Simulation summary

formula & case & theory & remark & result \\
\hline
amorphous HfO2 with 6.7 F per nm² & reaction F* + HfCl4 → Cl* + HfFCl3, 1.19 nm² cell & rev-vdW-DF2//r²SCAN+rVV10 & r2SCAN+rVV10 missed its lab check on barriers; one patch of a glass that a learned potential made; the saddle may be that of another motion; the slab has a lower form & apparent barrier (transition state vs. separated reactants) -0.83 eV \\
clean W(110) & reaction Hf(MeCp)2Me(OMe) → Hf(MeCp)2(OMe)* + Me* (Hf(MeCp)2Me(OMe) = methoxo(methyl)bis(methylcyclopentadienyl)hafnium) at a full inhibitor layer of butanethiol (bound by BuSH → C4H9S* + ½ H2; 6.1 per nm²), less one molecule per cell,, 1.48 nm² cell & optB88-vdW//r²SCAN+rVV10 & not checked against measurements; from a constrained structure, not a true saddle; the reference layer relaxed to a lower form & apparent barrier (transition state vs. separated reactants) 4.87 eV; barrier height measured from the adsorbed state 5.83 eV; ETS(inhibited) − ETS(uninhibited), each at its best site 7.28 eV \\
a-SiO₂ with an OH site density of 4.1 sites/nm² & reaction O-H* + MoO2Cl2 → O-MoO2Cl* + HCl at a full inhibitor layer of (dimethylamino)dimethyl(octyl)silane (bound by SiMe2(nOct)(NMe2) + H* → SiC10H23* + C2H7N; 2.8 per nm²), less one molecule per cell,, 1.45 nm² cell, gas at 10 Pa & transition-state theory on HSE06-D3(BJ)//r²SCAN+rVV10 & not checked against measurements; one patch of a glass that a learned potential made; the reference layer relaxed to a lower form; the slab has a lower form; with estimated vibrations & Arrhenius activation energy of the reaction from the adsorbed state at 400 °C 0.99 eV; log10 of the first-order rate constant for reaction of the adsorbed species, in s⁻¹, at 400 °C 5.8; log10 of the reverse rate constant in s⁻¹ at 400 °C 12.0; log10 of the fraction of impinging molecules that react at 400 °C -6.8 \\
bare TiN(100) & reaction [C6H5O3P]H* + MoCl5 → [C6H5O3P]MoCl4* + HCl at a full inhibitor layer of phenylphosphonic acid (bound by PhPO3H2 → PC6H6O3* + ½ H2; 4.5 per nm²), 1.78 nm² cell, gas at 10 Pa & transition-state theory on rev-vdW-DF2//r²SCAN+rVV10 & not checked against measurements; each molecule is taken to wait as the bound ion; from a constrained structure, not a true saddle; the adsorbed precursor is ionized, so this holds only at about one per cell; the final products' energy is unknown; with estimated vibrations & log10(net TOF / s⁻¹) at 250 °C, without competing reactions -23.7; log10(net TOF / s⁻¹) at 400 °C, without competing reactions -18.5; log10(net TOF / s⁻¹) at 550 °C, without competing reactions -15.5 \\